DFT results

When Nb4Zn2AgAl6Si3 [Pmm2, orthorhombic] is calculated with PBE (remark: doubtful: the cell and its end members may not have kept one structure), the formation energy referenced to the Pmm2 phases of Nb4Zn3Al6Si3 and Nb4Ag3Al6Si3 is 22.63 meV atom⁻¹.